[r²SCAN+rVV10] Si(100)-(2×1) with the dangling bond of each dimer atom saturated by H, gain peak (mostly the antisymmetric deformation of CH3 bonded to Si) in the infrared difference spectrum (after less before, reacting groups only, field normal to the surface, 20 cm-1 line width) of the step Si-H* + SiMe3Cl → Si-SiMe3* + HCl, 1.2 nm² cell (remark: not checked against measurements; this method's intensities are noisy on Si and Ge, and weak ones by twofold or more; the product may have lower forms): infrared intensity gained (per cell, as that of one line of the same height) = 3.5 km/mol
[r²SCAN + T-matrix and Boltzmann transport] monoclinic hafnia [P21/c, monoclinic], phosphorus substituting for oxygen (P_O), threefold O site, charge +5, P relaxed off the site, like an interstitial beside a vacancy, no free-carrier scattering, 1e20 defects/cm³ (remark: this method missed its lab check on dopants that give free carriers; the defect's scattering is probably a little low; the host's anharmonic force constants fit less well than usual): mean phonon-defect scattering rate from the force-constant change alone (1.5 THz) = 17 ns⁻¹, mean phonon-defect scattering rate from the force-constant change alone (2 THz) = 58 ns⁻¹, mean phonon-defect scattering rate from the force-constant change alone (3 THz) = 140 ns⁻¹, mean phonon-defect scattering rate from the force-constant change alone (4 THz) = 160 ns⁻¹, mean phonon-defect scattering rate from the force-constant change alone (6 THz) = 190 ns⁻¹, mean phonon-defect scattering rate from the force-constant change alone (8 THz) = 210 ns⁻¹
[LAK on r²SCAN geometries] low-density amorphous InGaZnO4 (5.53 g/cm³), O atom (bonded to 2 Ga and 1 Zn; 2.88 Å from the defect) at an O vacancy holding two H (charge 0; as two H on metals; the missing O was bonded to 1 In and 2 Ga; nearest metals Ga at 1.6 Å, In at 2.2 Å, Ga at 2.5 Å, Zn at 2.9 Å and Ga at 3.6 Å) (remark: such values missed their lab check; a learned potential made the glass): quadrupole coupling C_Q of ¹⁷O = 4.49 MHz
[HSE] zinc-blende SiGe, complex formed by a silicon vacancy defect and boron substituting for silicon (Vac_Si–B_Si), an ordered alloy, charge -1, spin 1, about Cs symmetry, nucleus: Si with 4 Ge at 2.40 to 2.41 Å, 9.67 Å from the atom with the most spin, mean of 2 alike (remark: the isotropic part lacks core polarization): isotropic ²⁹Si hyperfine coupling a = -5.43 MHz, axial ²⁹Si hyperfine coupling b (A∥ = a + 2b) = -1.16 MHz
[r²SCAN+rVV10] non-polar orthorhombic (Pbcn) HfO2 with uncompensated vacancies on 4.69% of the O sites, stress-free, Hf32O61 cell (remark: not checked against measurements): shortest edge of the pseudocubic cell = 4.936 Å, middle edge of the pseudocubic cell = 5.164 Å, longest edge of the pseudocubic cell = 5.636 Å
[rev-vdW-DF2 on r²SCAN+rVV10 geometries] one O2 molecule on free-standing pristine graphene, in its physisorption well: net spin moment = 2 μB
[transition-state theory on optB88-vdW//r²SCAN+rVV10] pristine TiN(100), reaction SiMe2(tBu)(NMe2) → C8H20NSi* + H* (by C-H scission, on the surface's metal atoms; SiMe2(tBu)(NMe2) = (tert-butyl)(dimethylamino)dimethylsilane), 1.16 nm² cell, gas at 10 Pa (remark: r2SCAN+rVV10 missed its lab check on sticking probabilities; with estimated vibrations): Arrhenius activation energy of the reaction from the adsorbed state (250 °C) = 1.67 eV, log10 of the rate constant of the reaction from the adsorbed state in s⁻¹ (250 °C) = -3.4, log10 of the reverse rate constant in s⁻¹ (250 °C) = 2.2, log10 of the reaction probability per collision (250 °C) = -13.8
[r²SCAN+rVV10//rev-vdW-DF2] the reaction CH3NH* → CH3N* + H* on Hf/N-terminated HfN(100) (remark: the same calculation in rev-vdW-DF2 missed its lab check; the program warned about an electronic state): activation barrier from the adsorbed reactant = 1.65 eV